Computed values

When NbNiCuAl (P6₃mc) is calculated with HISS, the D(E) averaged from about 0.2 eV below to about 0.2 eV above E_F is 0.300 states/eV per atom.

We ran PBEsol on PdNiIn₂ (P4/mmm) and found that its bulk modulus B is 139 GPa.